With ωB97X-D3(BJ), we obtain for the gas-phase conversion of HfH3Cl to HfH4 via protonolysis by H2 with release of HCl a Hf-H bond length in the first product (bond formed by the reaction) of 1.85 Å, a Mayer bond order of the new Hf-H bond in the first product of 0.96, a Hf Hirshfeld charge (first product) of 0.76 e, a H–Cl internuclear separation for the new bond in the second-listed product of 1.28 Å and a MBO of the newly formed H–Cl bond in product 2 of 0.99.